DFT results

We ran PBE0-D3(BJ)//ωB97X-D3(BJ) on dissociative electron attachment to gas-phase IrHF3 yielding F⁻ and IrHF2 (remark: not checked against measurements) and found that its thermochemical threshold Eth(0 K) is -0.42 eV. We ran r²SCAN-D4//ωB97X-D3(BJ) on the gas-phase ion-pair formation e⁻ + GeH(NMe2)2 → GeH(NMe2)⁺ + NMe2⁻ + e⁻ (remark: not checked against measurements) and found that its thermochemical threshold Eth(0 K) is 9.04 eV. We ran PBE0-D3(BJ)//ωB97X-D3(BJ) on the gas-phase dissociative ionization e⁻ + TiF3 → TiF2 + F⁺ + 2 e⁻ (remark: not checked against measurements) and found that its thermochemical threshold Eth(0 K) is 23.64 eV. When the gas-phase ion-pair formation e⁻ + MeNO2 → NO2⁻ + CH3⁺ + e⁻ (parent molecule: nitromethane) is calculated with PBE0-D3(BJ)//ωB97X-D3(BJ) (remark: not checked against measurements), the thermochemical threshold Eth(0 K) is 10.43 eV. When TaO2⁻ formation by electron attachment to gas-phase TaO2I with loss of a neutral iodine atom is calculated with B2GP-PLYP-D3(BJ)//ωB97X-D3(BJ) (remark: not checked against measurements), the thermochemical threshold Eth(0 K) is 1.15 eV. When dissociative electron ionisation of isolated Ga(CF3)2 (products: Ga(CF3), CF3⁺, 2 e⁻) is calculated with PBE0-D3(BJ)//ωB97X-D3(BJ) (remark: not checked against measurements), the thermochemical threshold Eth(0 K) is 10.20 eV. When the reaction TiF4(thf)(g) + e⁻ → TiF4⁻(g) + THF(g) (thf: tetrahydrofuran) is calculated with r²SCAN-D4//ωB97X-D3(BJ) (remark: not checked against measurements), the thermochemical threshold Eth(0 K) is -0.41 eV. When dissociative electron attachment to gas-phase C2H5 yielding H⁻ and C2H4 (parent molecule: ethyl radical) is calculated with CCSD(T)//ωB97X-D3(BJ) (remark: not checked against measurements), the thermochemical threshold Eth(0 K) is 0.77 eV. When Br-atom loss on electron ionization of gaseous CoBr3 (products: CoBr2⁺ + Br + 2 e⁻) is calculated with PBE0-D3(BJ)//ωB97X-D3(BJ) (remark: not checked against measurements; a ground state's spin is unsure), the thermochemical threshold Eth(0 K) is 11.44 eV. When the gas-phase dissociative electron attachment e⁻ + Ir(Me-amd)(cod) → Ir(Me-amd)⁻ (rearranged) + cod (Me-amd: N,N'-dimethylacetamidinato, cod: 1,5-cyclooctadiene) is calculated with ωB97M-V//ωB97X-D3(BJ) (remark: not checked against measurements; includes a large, rough spin-orbit shift), the thermochemical threshold Eth(0 K) is 4.06 eV. When dissociative electron attachment to gas-phase AlH(NH3) yielding H⁻ and Al(NH3) is calculated with B2GP-PLYP-D3(BJ)//ωB97X-D3(BJ) (remark: not checked against measurements; a structure keeps a stray imaginary mode), the thermochemical threshold Eth(0 K) is 2.48 eV. We ran ωB97M-V//ωB97X-D3(BJ) on the gas-phase dissociative ionization e⁻ + BH3(PH3) → BH2(PH3)⁺ + H + 2 e⁻ (remark: not checked against measurements) and found that its thermochemical threshold Eth(0 K) is 10.57 eV.